Calculated properties

| compound | symmetry | system | method | remark | result |
|---|---|---|---|---|---|
| single Mn adatom at a type-A step edge (square microfacet) of Al(111) | - | - | r2SCAN+rVV10 | the adatom is metastable, as it's lower once it enters or rearranges the surface | distance to the nearest Al atom (at the step's foot) 2.63 Å; magnitude of its Hirshfeld spin moment (at the step's foot) 4.29 μB |
| gaseous RhMe(CO)3 | - | name: tricarbonyl(methyl)rhodium | G0W0@ωB97X-D3(BJ)//ωB97X-D3(BJ) | not checked against measurements | binding energy of occupied level 7 (counted from the highest, with levels of like energy grouped) 13.5 eV; binding energy of occupied level 8 (counted from the highest, with levels of like energy grouped) 15.0 eV; binding energy of occupied level 9 (counted from the highest, with levels of like energy grouped) 16.1 eV; binding energy of occupied level 10 (counted from the highest, with levels of like energy grouped) 16.6 eV; binding energy of occupied level 11 (counted from the highest, with levels of like energy grouped) 17.0 eV; binding energy of occupied level 12 (counted from the highest, with levels of like energy grouped) 19.4 eV |
| an O vacancy near the interface of amorphous La2O3 on amorphous HfO2 | - | 0.4 Å into the amorphous La2O3 from interface 2, at a site bonded to 1 Hf + 3 La | HSE06 hybrid DFT | one site in one model; shallow levels aren't counted; the defect moves or rebonds away from this site; a lower structure may be missing | stable charge with the Fermi level at the VBM of amorphous La2O3 2 e; stable charge with the Fermi level at the CBM of amorphous La2O3 0.00 e |
| InF3(01-12) | - | reaction In* + 3 F* + NMe3(g) → In vacancy + InF3(NMe3)(g) at a top In atom (originally bonded to 6 F), 1.17 nm² cell | ωB97M-V//r2SCAN+rVV10 | not checked against measurements | overall reaction energy per atom removed 3.12 eV |
| breaking of the Si-N bond by OH⁻(aq) in SiN_x modeled as the cluster Si(OH)3-NHSiH3 | - | 1 M etchant, 2 more waters treated explicitly, associative channel, distinct from the lowest-lying path found | DLPNO-CCSD(T)/CBS//B3LYP-D4 plus ωB97M-V/SMD solvation | this method missed its lab check; ωB97M-V's Si-N barriers are far below those from measured etch rates | Gibbs energy barrier at 25 °C (largest rise from the reactants or any minimum reached first) 63.5 kJ/mol |
| MoN | Pnma | Zn on Mo's site, rich limits set by the pure elements or spontaneous vacancies, ignoring other compounds | RPBE on r2SCAN geometries | not checked against measurements; the perfect host can distort, which makes this less sure | solution energy (Mo-rich, Zn from bulk Zn) 1.43 eV; solution energy (N-rich, Zn from bulk Zn) 0.99 eV |
| ZrO2(-111) (monoclinic, hydroxylated, bridging OH at 4.5 nm⁻²) | - | C atom (bonded to 2 H, C and Ru) of intact adsorbed RuCpEt(CO)2, θ = 0.75 nm⁻² | HSE06 ΔSCF on r2SCAN+rVV10 geometries | not checked against measurements | core-level C 1s binding-energy shift (relative to C bonded to 2 H, C and Ru in gaseous RuCpEt(CO)2) -0.14 eV |
| clean (-111)-oriented slab of monoclinic HfO2 | - | ligand transfer O* + GeF4 → O-GeF3* + F*, which hands F to a top Hf atom (originally bonded to 6 O), 1.31 nm² surface cell | HSE06-D3(BJ)//r2SCAN+rVV10 | not checked against measurements; a higher saddle may lie on the way; the saddle covers only a later part of the step; the saddle covers only part of the step | reverse barrier 0.00 eV |
| subsurface interstitial C under the Si-terminated MnP-type RhSi(011) surface | - | axes b < a < c, 1.3 C atoms/nm², most stable site up to 2.15 Å deep | r2SCAN+rVV10 on rescaled rev-vdW-DF2 geometries | the same calculation in rev-vdW-DF2 missed its lab check on pure metals | absorption energy (C taken from gaseous CH4 minus 2 H2, negative if exothermic) 4.18 eV; energy relative to C on the surface 1.20 eV |
| VN (vanadium(III) nitride) | P-6m2 | interstitial gallium diffusion | r2SCAN meta-GGA | - | Bader charge of Ga (in the lowest state) 0.57 e; magnetic moment of Ga (in the lowest state) 0 μB; relaxation volume (in the lowest state) 18.0 Å³; shortest Ga-N distance (in the lowest state) 1.79 Å; shortest Ga-V distance (in the lowest state) 2.23 Å |
| the gas-phase addition Mo((CH3)3CN)2Cl2 + N2H4 → Mo((CH3)3CNH)((CH3)3CN)(NH2NH)Cl2 | - | - | ωB97X-D3(BJ) (ωB97X-V for some structures) | - | activation entropy at 298 K and 1 bar (from separated reactants, singlet path) -193.4 J/(mol K); zero-point contribution to the activation enthalpy (from separated reactants, singlet path) -6.7 kJ/mol |
| amorphous In-Zn oxide (In:Zn = 2:1) | - | O atom (bonded to 3 In and 1 Zn; 3.46 Å from the defect) at an O vacancy (charge +2; the missing O was bonded to 1 In and 3 Zn; nearest metals Zn at 1.8 Å, Zn at 2.0 Å, In at 2.7 Å, Zn at 2.7 Å and In at 3.3 Å) | LAK on r2SCAN geometries | such values missed their lab check; a learned potential made the glass | quadrupole coupling C_Q of ¹⁷O -3.15 MHz |